Computed values

1. Ba2LaO6Ru (No. 148), Rb-on-Ba substitution, 1 in 6: PET-OMat-S (machine-learned potential) (remark: not the ground state) substitution energy 2.98 eV
2. AcNaTe2 (No. 166), (11-20)-oriented surface, 9.4 Å film: r2SCAN EA 2.56 eV
3. As2CaMn2 (No. 164), Se-on-As substitution, 1 in 12: r2SCAN a 4.222 angstrom, length of lattice vector c 6.959 angstrom, mean distance between the dopant and its 4 nearest neighbours 2.629 angstrom, lattice volume change on a per-atom basis -0.238 %
4. MnPd4 (No. 87), (0 0 1)-oriented surface, 7.8 Å film: LDA (remark: not the ground state) electron work function 5.19 eV